Relaxed structures from a DFT study of interstitial H at the Ga core of the Lomer edge dislocation in GaAs (F-43m)

They can include metastable forms and reference structures, such as a clean host or a free molecule. Learned potentials proposed many of the starting structures, and made any amorphous part.

The defect in the dipole's cell (As280Ga280H, charge -1), relaxed in r2SCAN:
561
Lattice="19.9079 -20.1493 -2.0116 19.9108 20.1493 1.9971 0 0 16.0337" pbc="T T T"
Ga 19.908 -18.004 -0.009
As 21.984 -16.556 -0.01
As 18.057 -16.49 -0.006
Ga 24.421 -12.283 -0.011
Ga 20.44 -12.239 -0.007
Ga 16.54 -12.14 -0.007
Ga 12.626 -11.979 -0.005
As 26.496 -10.887 -0.012
As 22.452 -10.804 -0.008
As 10.612 -10.671 -0.004
As 14.633 -10.675 -0.006
As 18.527 -10.75 -0.008
Ga 8.629 -6.672 -0.003
Ga 12.598 -6.676 -0.005
Ga 16.508 -6.568 -0.008
Ga 20.391 -6.483 -0.009
Ga 24.402 -6.469 -0.01
Ga 28.491 -6.395 -0.011
Ga 32.563 -6.396 -0.012
As 10.615 -5.361 -0.006
As 6.725 -5.218 -0.002
As 14.51 -5.23 -0.008
As 18.375 -5.052 -0.01
As 22.338 -5.033 -0.01
As 26.378 -4.983 -0.008
As 34.675 -4.981 -0.015
As 30.528 -4.879 -0.011
Ga 11.839 -1.254 0.013
Ga 9.395 -1.217 0.008
Ga 15.786 -0.899 -0.037
Ga 5.518 -0.831 -0.007
Ga 19.743 -0.758 -0.011
Ga 1.514 -0.744 -0.002
Ga 23.763 -0.705 -0.007
Ga 37.301 -0.699 -0.017
Ga 27.806 -0.631 -0.011
Ga 33.245 -0.628 -0.012
As 19.532 -19.404 1.996
Ga 18.289 -15.083 1.998
Ga 22.232 -15.14 1.997
As 20.32 -13.655 1.999
As 24.315 -13.727 1.999
As 16.467 -13.514 1.998
Ga 18.534 -9.359 1.997
Ga 22.466 -9.362 1.998
Ga 26.503 -9.399 1.995
Ga 10.612 -9.33 2.001
Ga 14.626 -9.332 1.999
As 8.604 -8.012 2.001
As 12.623 -8.015 2
As 16.58 -7.933 1.999
As 20.479 -7.903 1.997
As 24.474 -7.928 1.996
As 28.507 -7.892 1.994
Ga 10.615 -4.035 2
Ga 6.839 -3.855 2.001
Ga 14.408 -3.879 1.999
Ga 18.205 -3.65 1.998
Ga 22.164 -3.604 1.995
Ga 26.251 -3.524 1.997
Ga 34.808 -3.52 1.99
Ga 30.528 -3.376 1.993
As 8.796 -2.509 2
As 12.455 -2.532 2
As 16.153 -2.251 1.998
As 5.105 -2.217 2.002
As 20.08 -2.159 1.996
As 24.085 -2.125 1.999
As 36.975 -2.12 1.988
As 28.233 -2.016 1.993
As 32.822 -2.015 1.993
Ga 13.79 1.583 2
Ga 7.94 1.914 2.002
Ga 3.965 2.098 2.004
Ga 17.321 2.072 1.996
Ga 21.248 2.137 1.999
Ga 25.129 2.212 1.995
Ga 35.924 2.212 1.992
H 11.233 2.324 2
Ga 28.793 2.672 1.996
Ga 32.255 2.671 1.99
As 10.108 3.358 2.001
As 6.097 3.503 2.002
As 15.171 3.524 1.998
As 19.176 3.597 2
As 23.085 3.663 1.995
As 26.776 3.934 1.996
As 34.274 3.933 1.991
As 30.524 4.273 1.993
Ga 8.585 7.737 2.001
Ga 12.623 7.718 2
Ga 16.705 7.866 2
Ga 20.692 7.914 1.996
Ga 24.594 8.012 1.997
Ga 28.508 8.17 1.994
As 10.611 9.236 2
As 14.626 9.25 2.001
As 18.678 9.344 1.997
As 22.607 9.402 1.997
As 26.502 9.475 1.995
Ga 24.638 13.592 1.995
Ga 16.743 13.682 1.999
Ga 20.758 13.676 1.997
As 18.808 15.121 1.998
As 22.775 15.111 1.995
Ga 19.932 -18.003 4
As 22.026 -16.563 3.999
As 18.074 -16.491 4.002
Ga 24.421 -12.28 4.005
Ga 20.441 -12.238 4.004
Ga 16.541 -12.139 4.002
Ga 12.627 -11.979 4.004
As 26.492 -10.879 4.006
As 22.452 -10.803 4.004
As 10.612 -10.671 4.005
As 14.633 -10.675 4.004
As 18.527 -10.749 4.003
Ga 8.629 -6.672 4.006
Ga 12.599 -6.676 4.004
Ga 16.509 -6.568 4.005
Ga 20.391 -6.483 4.003
Ga 24.402 -6.469 4.001
Ga 28.492 -6.395 3.999
Ga 32.563 -6.396 3.997
As 10.615 -5.361 4.006
As 6.725 -5.217 4.005
As 14.51 -5.23 4.007
As 18.375 -5.052 4.007
As 22.338 -5.032 4.001
As 26.378 -4.983 4.002
As 34.676 -4.981 3.994
As 30.528 -4.88 3.998
Ga 11.838 -1.255 3.988
Ga 9.395 -1.217 3.992
Ga 15.787 -0.899 4.033
Ga 5.517 -0.831 4.011
Ga 19.743 -0.758 4.004
Ga 1.513 -0.744 4.01
Ga 23.763 -0.705 4.004
Ga 37.301 -0.699 3.993
Ga 27.806 -0.631 3.998
Ga 33.245 -0.628 3.997
As 7.707 0.52 4.012
As 3.648 0.692 4.011
As 17.608 0.678 4.011
As 21.622 0.741 4.006
As 25.627 0.838 4
As 35.428 0.836 3.997
As 29.281 1.335 4.001
As 31.768 1.335 3.995
Ga 6.356 4.92 4.021
Ga 14.838 4.918 4.039
Ga 18.895 5.009 4.01
Ga 22.842 5.068 4.001
Ga 26.678 5.304 4.001
Ga 34.365 5.303 3.995
Ga 30.522 5.571 3.998
As 12.637 6.199 3.999
As 8.525 6.254 4.027
As 16.801 6.413 4.007
As 20.808 6.496 4.002
As 24.665 6.637 4.001
As 28.515 6.838 3.999
As 32.53 6.838 3.997
Ga 10.615 10.744 4.007
Ga 14.632 10.743 4.006
Ga 18.672 10.79 4.001
Ga 22.605 10.796 4.001
Ga 26.511 10.82 3.999
As 16.663 12.219 4.002
As 24.561 12.222 3.999
As 12.632 12.255 4.005
As 20.661 12.251 4.001
Ga 22.963 16.523 4
Ga 18.992 16.553 4.003
As 21.076 18.001 4.001
As 13.588 0.434 4.088
Ga 10.536 4.711 4.093
As 19.541 -19.402 6.004
Ga 18.297 -15.083 6.007
Ga 22.249 -15.14 6.003
As 20.331 -13.659 6.006
As 24.338 -13.74 6.003
As 16.472 -13.515 6.006
Ga 18.534 -9.358 6.008
Ga 22.466 -9.361 6.009
Ga 26.502 -9.396 6.009
Ga 10.612 -9.33 6.009
Ga 14.625 -9.332 6.009
As 8.604 -8.011 6.011
As 12.622 -8.014 6.01
As 16.579 -7.933 6.01
As 20.478 -7.902 6.009
As 24.473 -7.926 6.008
As 28.509 -7.893 6.003
Ga 10.614 -4.023 6.006
Ga 6.843 -3.852 6.005
Ga 14.39 -3.868 6.008
Ga 18.201 -3.649 6.017
Ga 22.159 -3.601 6.005
Ga 26.249 -3.522 6.006
Ga 34.808 -3.52 5.998
Ga 30.528 -3.376 6.002
As 8.793 -2.498 5.999
As 12.444 -2.509 6.008
As 16.148 -2.253 6.041
As 5.105 -2.218 6.014
As 20.075 -2.156 6.01
As 24.082 -2.124 6.009
As 36.976 -2.12 5.997
As 28.232 -2.015 6.003
As 32.822 -2.015 6.002
Ga 8.146 1.908 6.011
Ga 13.081 1.934 6.026
Ga 4.029 2.096 6.013
Ga 17.212 2.09 6.01
Ga 21.212 2.144 6.008
Ga 25.115 2.213 6.003
Ga 35.934 2.213 6
Ga 28.789 2.672 6.005
Ga 32.257 2.672 5.999
As 10.608 3.095 6.008
As 6.217 3.47 6.015
As 15.021 3.467 6.019
As 19.115 3.584 6.01
As 23.064 3.66 6.005
As 26.768 3.933 6.005
As 34.278 3.932 5.999
As 30.523 4.272 6.002
Ga 8.576 7.744 6.031
Ga 12.628 7.714 6.011
Ga 16.71 7.866 6.013
Ga 20.693 7.915 6.007
Ga 24.594 8.012 6.006
Ga 28.508 8.17 6.003
As 10.612 9.234 6.01
As 14.628 9.25 6.009
As 18.68 9.346 6.006
As 22.608 9.403 6.006
As 26.502 9.475 6.004
Ga 24.638 13.592 6.003
Ga 16.743 13.682 6.007
Ga 20.758 13.676 6.006
As 18.808 15.121 6.007
As 22.775 15.112 6.005
Ga 19.938 -18.001 8.008
As 22.034 -16.564 8.006
As 18.077 -16.492 8.01
Ga 24.431 -12.287 8.006
Ga 20.445 -12.24 8.01
Ga 16.542 -12.14 8.01
Ga 12.627 -11.98 8.012
As 26.509 -10.896 8.005
As 18.53 -10.752 8.01
As 22.459 -10.809 8.009
As 10.612 -10.671 8.013
As 14.634 -10.677 8.012
Ga 8.63 -6.668 8.014
Ga 12.595 -6.671 8.012
Ga 16.502 -6.563 8.012
Ga 20.388 -6.481 8.013
Ga 24.398 -6.464 8.008
Ga 28.492 -6.394 8.007
Ga 32.564 -6.396 8.005
As 10.613 -5.354 8.012
As 6.726 -5.214 8.011
As 14.504 -5.225 8.014
As 18.371 -5.05 8.02
As 22.334 -5.029 8.01
As 26.377 -4.982 8.01
As 34.676 -4.981 8.002
As 30.528 -4.879 8.006
Ga 9.393 -1.232 8.011
Ga 11.828 -1.234 8.012
Ga 5.536 -0.823 8.016
Ga 15.694 -0.822 8.016
Ga 1.523 -0.742 8.017
Ga 19.713 -0.746 8.01
Ga 23.75 -0.701 8.011
Ga 37.305 -0.698 8.001
Ga 27.801 -0.629 8.006
Ga 33.248 -0.628 8.006
As 7.738 0.528 8.016
As 13.485 0.527 8.015
As 3.664 0.696 8.018
As 17.568 0.692 8.014
As 21.601 0.745 8.013
As 25.618 0.839 8.008
As 35.433 0.838 8.005
As 29.278 1.335 8.009
As 31.767 1.334 8.003
Ga 10.615 4.632 8.017
Ga 6.394 4.914 8.018
Ga 14.834 4.919 8.021
Ga 18.89 5.01 8.014
Ga 22.839 5.069 8.009
Ga 26.677 5.303 8.009
Ga 34.368 5.302 8.004
Ga 30.523 5.57 8.006
As 8.577 6.209 8.013
As 12.649 6.206 8.013
As 16.801 6.41 8.014
As 20.806 6.493 8.009
As 24.664 6.636 8.01
As 28.515 6.837 8.007
As 32.531 6.837 8.005
Ga 10.618 10.743 8.015
Ga 14.633 10.742 8.014
Ga 18.674 10.792 8.011
Ga 22.606 10.797 8.01
Ga 26.512 10.82 8.008
As 16.663 12.219 8.011
As 24.561 12.223 8.008
As 12.634 12.255 8.014
As 20.663 12.252 8.01
Ga 22.963 16.523 8.01
Ga 18.992 16.553 8.012
As 21.077 18.001 8.011
As 19.541 -19.402 10.011
Ga 18.297 -15.083 10.014
Ga 22.249 -15.141 10.01
As 20.331 -13.659 10.014
As 24.338 -13.74 10.009
As 16.471 -13.516 10.014
Ga 18.532 -9.358 10.013
Ga 22.467 -9.363 10.011
Ga 26.502 -9.397 10.002
Ga 10.611 -9.33 10.017
Ga 14.623 -9.331 10.015
As 8.604 -8.009 10.018
As 12.62 -8.013 10.016
As 16.576 -7.933 10.015
As 20.479 -7.906 10.012
As 24.473 -7.927 10.009
As 28.509 -7.893 10.009
Ga 10.614 -4.022 10.017
Ga 6.839 -3.857 10.018
Ga 14.388 -3.861 10.016
Ga 18.178 -3.626 10.015
Ga 22.151 -3.597 10.013
Ga 26.245 -3.521 10.014
Ga 34.809 -3.519 10.007
Ga 30.527 -3.375 10.01
As 8.788 -2.506 10.017
As 12.442 -2.506 10.017
As 5.11 -2.215 10.019
As 16.118 -2.219 10.015
As 20.063 -2.149 10.013
As 24.075 -2.122 10.016
As 36.978 -2.119 10.005
As 28.228 -2.014 10.01
As 32.823 -2.014 10.01
Ga 8.17 1.912 10.018
Ga 13.047 1.916 10.017
Ga 4.042 2.1 10.021
Ga 17.188 2.102 10.014
Ga 21.203 2.146 10.016
Ga 25.111 2.215 10.011
Ga 35.936 2.214 10.008
Ga 28.788 2.672 10.013
Ga 32.257 2.671 10.007
As 10.611 3.101 10.017
As 6.231 3.469 10.019
As 14.995 3.465 10.015
As 19.105 3.584 10.017
As 23.059 3.66 10.012
As 26.767 3.932 10.013
As 34.279 3.931 10.007
As 30.523 4.271 10.01
Ga 8.599 7.713 10.018
Ga 12.631 7.717 10.017
Ga 16.71 7.865 10.017
Ga 20.693 7.914 10.013
Ga 24.594 8.012 10.014
Ga 28.508 8.17 10.011
As 10.615 9.232 10.017
As 14.631 9.251 10.018
As 18.68 9.345 10.014
As 22.608 9.403 10.014
As 26.502 9.475 10.012
Ga 24.64 13.594 10.011
Ga 16.743 13.682 10.016
Ga 20.759 13.676 10.015
As 18.808 15.121 10.016
As 22.776 15.112 10.014
Ga 19.932 -18.003 12.016
As 22.027 -16.563 12.014
As 18.074 -16.492 12.018
Ga 24.421 -12.281 12.008
Ga 20.441 -12.238 12.016
Ga 16.54 -12.14 12.017
Ga 12.626 -11.98 12.02
As 26.493 -10.88 12.004
As 18.527 -10.75 12.016
As 22.452 -10.804 12.015
As 10.611 -10.671 12.021
As 14.632 -10.676 12.019
Ga 8.63 -6.668 12.022
Ga 12.595 -6.672 12.02
Ga 16.502 -6.564 12.018
Ga 20.389 -6.482 12.013
Ga 24.401 -6.468 12.014
Ga 28.491 -6.395 12.013
Ga 32.563 -6.396 12.013
As 10.614 -5.354 12.022
As 6.726 -5.215 12.025
As 14.504 -5.225 12.018
As 18.371 -5.051 12.009
As 22.335 -5.032 12.014
As 26.377 -4.983 12.017
As 34.676 -4.981 12.01
As 30.527 -4.88 12.014
Ga 9.393 -1.232 12.023
Ga 11.829 -1.234 12.022
Ga 5.536 -0.823 12.022
Ga 15.694 -0.823 12.014
Ga 1.523 -0.742 12.025
Ga 19.713 -0.746 12.017
Ga 23.75 -0.701 12.019
Ga 37.305 -0.698 12.009
Ga 27.801 -0.629 12.014
Ga 33.247 -0.628 12.014
As 7.738 0.528 12.02
As 13.485 0.527 12.019
As 3.664 0.696 12.023
As 17.568 0.692 12.013
As 21.601 0.745 12.019
As 25.618 0.839 12.015
As 35.433 0.838 12.012
As 29.278 1.335 12.017
As 31.767 1.334 12.011
Ga 10.615 4.632 12.017
Ga 6.394 4.914 12.02
Ga 14.834 4.919 12.009
Ga 18.89 5.01 12.019
Ga 22.839 5.069 12.016
Ga 26.677 5.303 12.017
Ga 34.368 5.302 12.011
Ga 30.523 5.57 12.014
As 8.577 6.208 12.023
As 12.649 6.206 12.02
As 16.801 6.41 12.02
As 20.806 6.493 12.017
As 24.664 6.636 12.017
As 28.515 6.837 12.015
As 32.531 6.836 12.013
Ga 10.618 10.743 12.02
Ga 14.633 10.742 12.022
Ga 18.673 10.791 12.017
Ga 22.607 10.798 12.017
Ga 26.512 10.822 12.016
As 16.663 12.219 12.02
As 24.563 12.225 12.016
As 12.634 12.255 12.021
As 20.663 12.252 12.018
Ga 22.966 16.526 12.017
Ga 18.994 16.554 12.02
As 21.08 18.003 12.018
As 19.532 -19.404 14.019
Ga 18.289 -15.083 14.023
Ga 22.232 -15.14 14.017
As 20.32 -13.655 14.021
As 24.315 -13.728 14.013
As 16.467 -13.514 14.022
Ga 18.534 -9.359 14.021
Ga 22.466 -9.362 14.02
Ga 26.503 -9.399 14.015
Ga 10.612 -9.33 14.025
Ga 14.625 -9.332 14.023
As 8.604 -8.012 14.025
As 12.622 -8.014 14.023
As 16.579 -7.934 14.021
As 20.478 -7.903 14.019
As 24.473 -7.928 14.019
As 28.507 -7.893 14.018
Ga 10.614 -4.023 14.028
Ga 6.843 -3.852 14.031
Ga 14.39 -3.868 14.024
Ga 18.202 -3.65 14.012
Ga 22.16 -3.602 14.018
Ga 26.249 -3.523 14.021
Ga 34.808 -3.52 14.014
Ga 30.527 -3.376 14.018
As 8.794 -2.498 14.035
As 12.444 -2.51 14.026
As 16.148 -2.254 13.989
As 5.105 -2.218 14.023
As 20.075 -2.157 14.016
As 24.082 -2.124 14.022
As 36.976 -2.12 14.012
As 28.231 -2.015 14.018
As 32.822 -2.015 14.017
Ga 8.147 1.908 14.025
Ga 13.081 1.934 14.008
Ga 4.029 2.096 14.028
Ga 17.212 2.09 14.018
Ga 21.212 2.144 14.023
Ga 25.115 2.213 14.02
Ga 35.934 2.213 14.017
Ga 28.789 2.672 14.021
Ga 32.257 2.671 14.015
As 10.608 3.095 14.026
As 6.217 3.469 14.023
As 15.021 3.467 14.011
As 19.115 3.584 14.023
As 23.064 3.66 14.02
As 26.768 3.933 14.021
As 34.278 3.931 14.016
As 30.523 4.272 14.018
Ga 8.577 7.744 14.004
Ga 12.628 7.714 14.023
Ga 16.71 7.866 14.021
Ga 20.694 7.915 14.019
Ga 24.594 8.012 14.021
Ga 28.508 8.17 14.019
As 10.612 9.234 14.024
As 14.628 9.25 14.027
As 18.68 9.346 14.021
As 22.608 9.404 14.021
As 26.502 9.476 14.019
Ga 24.64 13.593 14.022
Ga 16.743 13.682 14.024
Ga 20.759 13.676 14.022
As 18.808 15.121 14.023
As 22.775 15.111 14.02
As 13.589 0.434 15.946
Ga 10.536 4.712 15.941
As 7.707 0.52 16.025
As 3.648 0.692 16.031
As 17.608 0.677 16.015
As 21.622 0.74 16.025
As 25.628 0.838 16.023
As 35.429 0.836 16.02
As 29.281 1.335 16.025
As 31.768 1.335 16.019
Ga 6.356 4.92 16.017
Ga 14.837 4.919 15.99
Ga 18.895 5.009 16.023
Ga 22.842 5.068 16.024
Ga 26.678 5.304 16.025
Ga 34.365 5.303 16.02
Ga 30.522 5.571 16.022
As 12.637 6.199 16.034
As 8.525 6.254 16.008
As 16.801 6.413 16.028
As 20.808 6.496 16.024
As 24.665 6.637 16.025
As 28.514 6.838 16.023
As 32.53 6.838 16.021
Ga 10.615 10.744 16.027
Ga 14.632 10.743 16.03
Ga 18.672 10.79 16.026
Ga 22.606 10.796 16.026
Ga 26.511 10.82 16.024
As 16.663 12.219 16.028
As 24.561 12.223 16.025
As 12.632 12.255 16.03
As 20.662 12.251 16.026
Ga 22.963 16.523 16.024
Ga 18.992 16.553 16.027
As 21.077 18.001 16.025
